r2SCAN+rVV10//rev-vdW-DF2 predicts that CCH2CH2CCCH2CHC* + O* -> CCH2CH2CCCHCHC* + OH* on Ir (111) (remark: not checked against measurements) has a reaction energy (each species adsorbed separately) of 0.40 eV.
r2SCAN + a Boltzmann size-effect model gives Nb2SnC MAX phase (P63/mmc) ((11-20) top surface, current in that plane and perpendicular to [1-100], single crystal with fully diffuse surfaces) (remark: not checked against measurements; its bulk resistivity comes from a calculation that missed its lab check) a thin-film resistivity at 295 K (5 nm thick) of 50.4 μΩ cm, a thin-film resistivity at 295 K (10 nm thick) of 40.3 μΩ cm and a thin-film resistivity at 295 K (20 nm thick) of 35.1 μΩ cm.
HSE06 on r2SCAN geometries predicts that an O atom (neighbours Ga at 1.84 Å (which has 4 O), Ga at 1.93 Å (5 O), In at 2.11 Å (5 O); 2.54 Å from the defect) at an O vacancy holding one H (charge +1; as H on metal; the missing O was bonded to 1 In, 1 Ga and 1 Zn; nearest metals Zn at 1.9 Å, In at 2.2 Å, Zn at 2.7 Å, Ga at 2.9 Å and In at 3.2 Å) in amorphous InGaZnO4 of low density (5.24 g/cm³) (remark: such values missed their lab check; a learned potential made the glass) has a quadrupole coupling C_Q of ¹⁷O of 3.76 MHz and a field-gradient asymmetry η of 0.26.
PBEsol gives the band of the bend of OH bonded to Ru and Si (one mode per cell) at the reacting site after the step O-H* + Ru(EtCp)(dmpd) → O-Ru(EtCp)* + Hdmpd (dmpd = 2,4-dimethylpentadienyl) on α-cristobalite SiO2(101) with 4.9 single silanols per nm² (1.6 nm² cell) (remark: not checked against measurements; the product may have lower forms; rough, from few k-points) an infrared intensity (per cell, summed over both in-plane directions) of 380 km/mol.
harmonic transition-state theory on optB88-vdW//rev-vdW-DF2 gives the reaction chain-C6* → 2 CCC* on Si-terminated TaSi2(10-12) (chain-C6: a chain of bare carbon atoms) (remark: the same calculation in rev-vdW-DF2 missed its lab check on barriers; the surface itself rearranges; a much lower path may exist) a log10 of the forward rate constant in s⁻¹ (200 °C) of -2.5, a log10 of the forward rate constant in s⁻¹ (300 °C) of 0.5, a log10 of the forward rate constant in s⁻¹ (400 °C) of 2.6 and a log10 of the backward rate constant in s⁻¹ (300 °C, per site at unit coverages) of -3.9.
RPBE//r2SCAN+rVV10 gives the etch step *HfCl3 + HF(g) → *HfCl3-F + H (on 1 O) (HF splitting its H-F bond) on chlorinated monoclinic HfO2 (-111) slab, with terminal Cl at 2.3 per nm² and bridging Cl at 6.9 per nm² (1.31 nm² cell) (remark: not checked against measurements; includes the strain of a crowded layer) an adsorption energy before reaction (negative if bound) of -0.05 eV, a reaction energy (from the separated reactants to the product) of 0.97 eV and an energy of the same dissociation (from the separated reactants to its lowest product found, which may be bonded otherwise than in the equation) of 0.43 eV.
r2SCAN + Landauer transport predicts that 15.6 O atoms per nm² between two hcp Ru(10-10) crystals (listed from the bottom up, close-packed rows parallel) (remark: this method missed its lab check on sharp joins of pure metals; an idealized interface; it has moments that may be an artifact) has a specific resistance of 1.42 fΩ m², a mean electron reflection probability of 66.8 % and a Landauer conductance per area of 0.4703 ×10¹⁵ S/m².
HSE06-D3(BJ)//r2SCAN+rVV10 gives the reaction SiHCl3(g) → SiHCl2* + Cl* (dissociative adsorption) at the two atoms of one dimer (bare Si and bare Si) on otherwise Cl-saturated Si(001)(2×1) (2.36 nm² cell) (remark: r2SCAN+rVV10 missed its lab check on barriers) an activation barrier (from the adsorbed state) of 0.26 eV, a transition-state energy (relative to the separated reactants) of -0.52 eV, a reverse barrier of 1.82 eV and an overall barrier (largest rise from any state to a later one) of 0.26 eV.
HSE06 gives a Ga dopant on a B site in cubic BAs (neutral) a distance from Ga to As (the 4 nearest As) of 2.29 Å and a stretching force constant between Ga and As (the 4 nearest As) of 12.4 eV/Å².
LC-ωPBE-D3(BJ)/SMD//B3LYP-D4 gives the aqueous reaction H2O2 + SiH(OH)(SiH3)(OSiH3) → H2O + Si(OH)2(SiH3)(OSiH3) (undissociated molecules at 1 mol/L in pure water, no explicit solvent) (remark: checked against only a few measurements) a Gibbs energy of reaction at 25 °C of -449.3 kJ/mol.
PBE0-D3(BJ)//ωB97X-D3(BJ) gives gaseous IrClBr2⁺ (quartet, cation of: dibromochloroiridium) (remark: a ground state's spin is unsure) an electronic energy of the doublet relative to the quartet of 0.04 eV.
PBE0-D3(BJ)//ωB97X-D3(BJ) predicts that gaseous FeCl2(CO)2 (name: dicarbonyldichloroiron) (remark: not checked against measurements) has a vertical ionization energy of 9.17 eV, a vertical electron affinity of 1.81 eV, an adiabatic electron affinity of 2.60 eV and an anion vertical detachment energy of 3.10 eV.
rev-vdW-DF2 predicts that CH2CO adsorbed on Mo(321) (remark: this method missed its lab check on binding energies) has a harmonic free energy of adsorption at 10 Pa (200 °C) of -1.67 eV, a harmonic free energy of adsorption at 10 Pa (300 °C) of -1.39 eV and a harmonic free energy of adsorption at 10 Pa (400 °C) of -1.11 eV.
r2SCAN+rVV10 with HSE06 band edges + a hydrogenic model with r2SCAN's band mass gives a Sb dopant on a S site in 3R-MoS2 (on the 3a site with 3 Mo neighbours at a mean 2.40 Å) (remark: this method missed its lab check) a transition level above valence band (0/-1) of 0.08 eV and a transition level below conduction band (0/-1) of 1.34 eV.
ωB97M-V//PBE0-D3(BJ) gives the gas-phase reaction Si(NMe2)3(OiPr) → SiH(NMe2)3 + Me2CO (remark: not checked against measurements) a reaction enthalpy at 298 K of 173.0 kJ/mol, a Gibbs energy of reaction at 298 K and 1 bar of 115 kJ/mol, a Gibbs energy of reaction at 500 K and 1 bar of 75 kJ/mol and a Gibbs energy of reaction at 700 K and 1 bar of 36 kJ/mol.
scalar-relativistic r2SCAN predicts that an isolated neutral Zn–Cs atom pair (lowest electronic state found, the interaction energy over the bare nuclei's repulsion) (remark: not checked against measurements) has a screening function (0.3 Å apart) of 0.124, a screening function (0.35 Å apart) of 0.0974, a screening function (0.4 Å apart) of 0.0782, a screening function (0.45 Å apart) of 0.0619, a screening function (0.5 Å apart) of 0.0494 and a screening function (0.6 Å apart) of 0.0330.